Computed values

Crystal & Space group & System & Method & Energy relative to the unstrained cell [meV/atom] & Uniaxial stress, positive in tension [GPa] \\
\hline
ordered Sc$_{0.5}$Ga$_{0.5}$N & R$\bar{3}$m, No. 166 & +1% axial strain in the [0001] direction & WC & 1.274 & 3.955 \\